DFT results

r²SCAN+rVV10 gives HfNaRbS3 (C2/c) an energy separation between the two highest valence bands of 0.06 eV.
r2SCAN gives RuLaSbO (P4/nmm) an avg. Im ε_inter for λ from 800 to 2500 nm of 5.8.
r2SCAN predicts that La5CO4 (Immm) has a number of 5d electrons per lanthanum atom in filled states of 1.7, a mean energy of the filled lanthanum 5d states measured from the Fermi level of -3.04 eV, a number of 4f electrons per lanthanum atom in filled states of 0.2, a mean energy of the filled lanthanum 4f states measured from the Fermi level of -2.85 eV, a number of 2p electrons per carbon atom in filled states of 3.0 and a mean energy of the filled carbon 2p states measured from the Fermi level of -1.65 eV.
r2SCAN predicts that BaRu4Sn6 (I-42m) has a reflectance dip wavelength of 720 nm and a reflectivity at the bottom of the spectral dip of 43 %.